Q: What does rev-vdW-DF2 give for RhCp adsorbed on Rh(111) precovered with 7.9 CO per nm² (1.01 nm² cell)?
A: The d_min(Rh_ads-Rh_surf) is 2.53 angstrom, the d(Rh–C) in the adsorbate is 2.19 angstrom and the max. C-C bond length (adsorbate) is 1.44 angstrom.